Computed values

crystal, symmetry, theory, total spin magnetization with SOC [μB per formula unit]
La₄AlSbN, Cmcm, r2SCAN+rVV10, 0.71
K₅ZnO₂Te, P4/mmm, r2SCAN+rVV10, 0.90
Hf₄Fe₃Pd, Pmmm, r²SCAN, 2.14
Cs₂PbCo₃F₁₂, P1̄, r2SCAN+U, 3.00
LaPt₂, P6/mmm, r²SCAN, 0.00
Li₄Mn₃Sn₅O₁₆, Cm, r2SCAN+U, 5.00
Al₃Cm₃Si₃O₁₂N₂, C2, r²SCAN, 6.84
BiNiO₃, R3, r2SCAN+U, 1.00
Sc₄RuBi, C2/c, r²SCAN, 0.86
Bi₁₁Co₂O₂₀, P1, r2SCAN+U, 1.00
La7Ir2Te2, Imm2, r²SCAN, 0.28
La₅Pd₂Sn, I4/mcm, r²SCAN, 0.90
K4U3S10, I4mm, r2SCAN+rVV10, 0.16
Y₃AuAl₃, C2/m, r²SCAN, 0.43
Ta7Se12, C2/m, r2SCAN+rVV10, 0.45
Ta₆CrRu₅, Cmmm, r²SCAN, 0.82
TaV₆Mo₂, C2/m, r²SCAN, 1.72
W₂MnFe₅B₂, P4/mbm, r²SCAN, 0.92
HfNb3Cr8, P3m1, r²SCAN, 0.16
Ac3VN5, I4/mcm, r²SCAN, 0.95
Rb₄NaNp₃Se₈, R3̄m, r2SCAN+rVV10, 9.62
Zr₄C₂Bi, R3̄m, r²SCAN, 0.42
La₄AgTe₂Se, P2/m, r2SCAN+rVV10, 0.48
Sr₂Ni₃IrSn₄, P4̄m2, r²SCAN, 0.51
HfFeC, P6̄2m, r²SCAN, 0.34
CuSbTeO₆, P3̄1c, r²SCAN, 0.09
Ti₄WAu₃, P4/mmm, r²SCAN, 2.81
Ba₂La₂Sb₂O, I4/mmm, r2SCAN+rVV10, 0.46
Bi4Ta3O14, C2/c, r²SCAN, 0.97
Cs₅Ac₂F₁₂, C2/m, r²SCAN, 0.88
Ba₈CaAu₄, C2/m, r²SCAN, 0.47
BaAuGe, P63/mmc, r²SCAN, 0.17